Computed values

Calculations on Nb2 cluster adsorbed on monolayer WS2 (minimum-energy surface-parallel geometry) with r2SCAN+rVV10 yield a shortest Nb-Nb internuclear distance in the cluster of 2.42 Å, a distance to the nearest surface S atom of 2.28 Å, a cluster charge by Bader (QTAIM) partitioning of 1.74 e, a net spin magnetization of the cluster by Hirshfeld partitioning of 0.0 μ_B and an adhesion energy of the cluster to the support, without cluster relaxation energy (positive = attractive) of 3.39 eV.
With r2SCAN+rVV10, we obtain for an adsorbed niobium cluster of 5 atoms on clean MgO(100) (minimum-energy surface-parallel geometry) (remark: the flat form isn't level) a shortest Nb-Nb internuclear distance in the cluster of 2.21 Å, a distance to the nearest surface O atom of 2.21 Å, a cluster charge by Bader (QTAIM) partitioning of -0.13 e, a net spin magnetization of the cluster by Hirshfeld partitioning of 1.0 μ_B and an adhesion energy of the cluster to the support, without cluster relaxation energy (positive = attractive) of 5.19 eV.